Calculated properties

[HSE06] LaCoAgSi2 [F222]: net moment = 0.4 μB/atom